{"compound": "clean Si(001)-(2×1) surface", "system": "reaction SiH3Cl(g) → SiH2Cl* + H* (dissociative adsorption) at neighbouring atoms of two dimers in one row (bare Si and bare Si), 2.36 nm² cell", "method": "r2SCAN+rVV10", "remark": "this method missed its lab check on barriers; the path was followed in a higher electronic state", "activation barrier (from the adsorbed state) [eV]": 0.36, "transition-state energy (relative to the separated reactants) [eV]": -0.12, "reverse barrier [eV]": 2.16}
{"compound": "α-cristobalite SiO2(101) with 4.9 Cl per nm²", "system": "etch step (*O)3SiCl + HF(g) → (*O)3SiF + HCl(g) (HF replacing Cl), 1.63 nm² cell", "method": "rev-vdW-DF2//r2SCAN+rVV10", "remark": "r2SCAN+rVV10 missed its lab check on barriers", "activation barrier (from the adsorbed state) [eV]": 1.24, "transition-state energy (relative to the separated reactants) [eV]": 1.03, "reverse barrier (from the adsorbed products) [eV]": 1.69, "overall barrier (largest rise from any state to a later one, desorption included) [eV]": 1.24}